Computed values

When GeTe2(211) [I4/mcm] is calculated with r2SCAN+rVV10 (remark: perhaps lowered by a distortion), the γ_surf is 0.12 J/m². When Ac5Ir2O12(001) [C2/m] is calculated with DFT (r2SCAN), the γ_surf is 0.58 J/m². When the (101) surface of Cu3SiSe4 [I-42m] is calculated with DFT (r2SCAN), the γ_surf is 0.46 J/m². When Sc4Ir3Zn(100) [I4/mmm] is calculated with DFT (r2SCAN), the γ_surf is 1.69 J/m². When LaNi4Bi12(310) [Im-3] (spin polarization neglected) is calculated with r2SCAN+rVV10, the γ_surf is 0.65 J/m². We ran DFT (r2SCAN) on the (001) surface of TlF3 [Immm] (remark: perhaps lowered by a distortion) and found that its γ_surf is 0.31 J/m². When Fe5Co2(0001) [R-3m] is calculated with DFT (r2SCAN), the γ_surf is 2.84 J/m². When Mn2CoSn(100) [Imm2] is calculated with DFT (r2SCAN), the γ_surf is 1.30 J/m². When RaTaS3(21-30) [P6_3/mmc] is calculated with r2SCAN+rVV10, the γ_surf is 0.54 J/m². We ran DFT (r2SCAN) on K2Pb2O3(301) [I2_13] (remark: may be polar) and found that its γ_surf is 0.53 J/m². When In5As3S3(010) [Pmm2] is calculated with r2SCAN+rVV10, the γ_surf is 0.67 J/m². We ran DFT (r2SCAN) on Nb3Ru4Zn(100) [P4/mmm] and found that its γ_surf is 2.31 J/m². When Sc2Te(101) [Pnma] is calculated with DFT (r2SCAN), the γ_surf is 0.98 J/m². When Na2ZnNb(PO4)3(11-1) [Cc] is calculated with DFT (r2SCAN), the γ_surf is 0.65 J/m². When ZrTaC(31-1) [C2/m] is calculated with DFT (r2SCAN), the γ_surf is 2.22 J/m². When Sr2GeO4(011) [Pna2_1] is calculated with DFT (r2SCAN), the γ_surf is 0.92 J/m². When ordered Cd0.8Zn0.2Te(100) [I-4m2] is calculated with r2SCAN+rVV10, the γ_surf is 0.38 J/m². We ran RPBE on Pd7Au4Hg(120) [P-1] and found that its γ_surf is 0.86 J/m². We ran r2SCAN+rVV10 on Mg3TeSe2(01-13) [P-3m1] and found that its γ_surf is 0.54 J/m². We ran r2SCAN+U on Ni5GeO4(BO3)2(100) [Pmc2_1] and found that its γ_surf is 1.15 J/m². When YAlSe3(22-1) [P2_1/c] is calculated with DFT (r2SCAN), the γ_surf is 0.48 J/m². We ran DFT (r2SCAN) on Ba7HfTa8O16N8(010) [Pmm2] and found that its γ_surf is 1.36 J/m². When Bi3TaO7(011) [C222_1] is calculated with DFT (r2SCAN), the γ_surf is 0.57 J/m². We ran r2SCAN+rVV10 on ordered Mg0.5Cd0.5Se(100) [I-42d] and found that its γ_surf is 0.73 J/m². When BiV47N24(021) [Cm] is calculated with DFT (r2SCAN), the γ_surf is 2.47 J/m². We ran DFT (r2SCAN) on pyrochlore Sm2Zr2O7(111) (remark: may be polar) and found that its γ_surf is 1.66 J/m². We ran DFT (r2SCAN) on Ni5Ir4(101) [I4/mmm] and found that its γ_surf is 2.56 J/m². When Zr3ON(001) [C2/m] is calculated with DFT (r2SCAN), the γ_surf is 1.91 J/m². We ran DFT (r2SCAN) on CaPt2AlSi(201) [P4/nmm] and found that its γ_surf is 1.15 J/m². We ran r2SCAN+U on the (012) surface of CaFeO(AsO4) [P212121] (remark: may be polar) and found that its γ_surf is 0.81 J/m². We ran DFT (r2SCAN) on Bi15InO24(12-1) [P1] and found that its γ_surf is 0.24 J/m². When NiGeO3(10-17) [R-3] is calculated with r2SCAN+U+rVV10, the γ_surf is 1.52 J/m².